DFT results

| formula | system | method | remark | VBM shift upon doping, with host-core alignment [eV] | band-unfolding weight of the VBM state [%] | Se contribution to the valence band maximum [%] | shift of the conduction band minimum on doping, referenced to the host atomic cores [eV] | Bloch spectral weight of the CB edge [%] | selenium character of the conduction band edge [%] |
|---|---|---|---|---|---|---|---|---|---|
| bulk GaAs (F-43m) in which Se substitutes for 6.25% of the As (N_Se = 1.4×10²¹ cm⁻³) | periodic array of neutral dopants, at the undoped r2SCAN lattice, no spin-orbit coupling | TASK on r2SCAN geometries | not checked against measurements | -0.139 | 97 | 3.3 | -0.178 | 97 | 3.3 |